According to r2SCAN+rVV10 on r2SCAN geometries, (111) cleavage through a layer of substitutional Mn on Ir sites in cubic iridium in Fm-3m (1 Mn per 4 primitive in-plane unit cells (planar density 3.91 × 10¹⁴ cm⁻²), electrically neutral cell, fracture plane between layers initially 2.22 Å apart) (remark: not checked against measurements) has a change in the rigid work of separation per Mn atom (from the pure crystal's) of -0.10 eV, a peak traction (in rigid separation, estimated at r2SCAN's peak opening) of 42.9 GPa and a relative change in the peak traction (from the pure crystal's, estimated at r2SCAN's peak opening) of -4.9 %.